When In5N2PAs2 (11-20) (space group R3m) (3.9 Å thick film) is calculated with r²SCAN+SOC, the electron affinity χ is 3.79 eV.
We ran r2SCAN on Ga2In2La3 (010) (space group C2/m) (10.4 Å thick film) and found that its WF is 3.03 eV.
We ran v2-sregTM on Eu substituting for La in rhombohedral LaGaO3 (space group R-3c) (25% Eu) and found that its computed largest Eg near the Fermi energy is 3.834 eV and its computed energy gap between occupied and unoccupied states is 0.000 eV. In the lab, undoped LaGaO3 (orthorhombic perovskite, Pnma) shows a band gap of 4.4 eV.
When the (111) surface of Fe (space group Fm-3m) (5.9 Å film) is calculated with HSE06 (remark: doubtful: it includes the strain energy of another functional's geometry), the surface energy is 3.48 J/m^2. In experiments on Fe (Im-3m), the mean surface energy is 1.95 J/m².
When the (101) surface of HfPd4Zn5 (space group P4/mmm) (9.1 Å film) is calculated with PBEsol, the density of states within about 0.2 eV of the Fermi energy is 0.516 states/eV per atom.
When NbNiSi (space group Pnma) is calculated with SevenNet-0 (machine-learned potential), the V/N is 13.7 Å3/atom.
When a sheet of InGa5TeSe5 (space group Cm) (1 layer) is calculated with HSE06+D3, the cleaving energy is 0.18 J/m^2.
We ran LDA on AuCoBaP (100) (space group P4/nmm) (3.8 Å thick film) (remark: doubtful: it includes the strain energy of another functional's geometry) and found that its surface energy is 1.28 J/m^2.
When CuSrBaGe (11-20) (space group R3m) (8.6 Å thick film) is calculated with EV93, the density of states within about 0.2 eV of the Fermi energy is 0.677 states/eV per atom.
We ran HSE06 on Ga3CuIr4 (space group Fmmm) and found that its computed E_gap is 0.00 eV.
When HfSc2Mg (11-20) (space group R-3m) (11.1 Å thick film) is calculated with PBEsol, the surface energy is 1.39 J/m^2.
When the (100) surface of La3As2S (space group Immm) (8.5 Å film) is calculated with GAM, the WF is 2.72 eV.
We ran r²SCAN+D3(BJ) on a substitutional Se impurity at the Te site (site 8 of 8) in NbHf2TiTe8 (space group P1) (on 1 of 16 sublattice sites) and found that its density of states within about 0.4 eV of the Fermi energy is 0.437 states/eV per atom.
We ran HSE06 on a slab cut parallel to the (110) plane of Al3Zr2 (slab thickness ca. 9 Å, Miller indices {210} in the underlying cubic lattice, Sn substitution at the outermost Al positions) and found that its density of states within about 0.2 eV of the Fermi energy is 0.549 states/eV per atom.
We ran HSE06 on a substitutional Te impurity at the Cu site in CuCNS (space group P6_3mc) (on 1 of 8 sublattice sites) (remark: doubtful: it includes the strain energy of another functional's geometry) and found that its ΔE_sub is 3.01 eV.
When a neutral missing Sn atom in SnRh2Ti (space group I4/mmm) (32 atoms per supercell) is calculated with HSE06 (remark: doubtful: the average over energy may be far from the value at the Fermi level itself, and can even change the other way), the density of states within about 0.4 eV of the Fermi energy is 0.306 states/eV per atom.